First-principles data

With r2SCAN, we obtain for a vanadium dopant on a Mn site in tetragonal MnNiCu2 [I4/mmm, No. 139] (1/9 substitution) a substitution energy of 0.6 eV.
With PBEsol, we obtain for the Cl_Te defect (3-fold site) in monoclinic AsTe2 [C2/m, No. 12] (1/24 substitution) a substitution energy of -0.7 eV.
With PBEsol, we obtain for the S_N defect (site 5 of 7) in rhombohedral InGa2Al4N7 [R3m, No. 160] (1/21 substitution) a substitution energy of 2.2 eV.
With PBEsol, we obtain for the C_N defect (next to 1 Y and 5 Zr) in tetragonal YZr2N3 [I4/mmm, No. 139] (1/15 substitution) a substitution energy of 1.8 eV.
With optB88-vdW, we obtain for the Zr_In defect in thortveitite-type indium disilicate (1/8 substitution) (remark: doubtful: it includes the strain energy of another functional's geometry) a substitution energy of -4.5 eV.
Calculations on Ge substituting for Ga (site 2 of 3) in MgLa2Zn3Ga4 [C222] (1 in 12) with HSE06 yield a substitution energy of 0.1 eV.
Calculations on the Cl_S defect (site 3 of 6) in trigonal TiSn3S6Te2 [P3m1, No. 156] (1/24 substitution) with PET-OMAD-S (machine-learned potential) (remark: doubtful: it includes the strain energy of another functional's geometry) yield a substitution energy of -0.3 eV.
Calculations on the Ti_Sc defect (site 2 of 3) in triclinic Sc5Ir3 [P-1, No. 2] (1/20 substitution) with PET-OMAD-S (machine-learned potential) yield a substitution energy of 0.6 eV.